Simulation summary

| Formula | Case | Theory | Remark | Energy of the transition state with respect to the separated reactants [eV] | Activation barrier relative to the adsorbed state [eV] | ΔE_TS, inhibited minus uninhibited surface, each at its best site [eV] | E(adsorbed products) − E(separated reactants) [eV] |
|---|---|---|---|---|---|---|---|
| a-SiO2 (4.1 OH/nm²) | reaction O-H* + RuO4 → O-RuO3(OH)* at a full inhibitor layer of pivalic acid (bound by tBuCOOH + OH* → C5H9O2* + H2O; 2.8 per nm²), less one molecule per cell,, lateral cell area: 1.45 nm² | optB88-vdW//r2SCAN+rVV10 | not checked against measurements; one patch of a glass that a learned potential made; the slab has a lower form | 0.74 | 1.40 | 0.20 | 0.52 |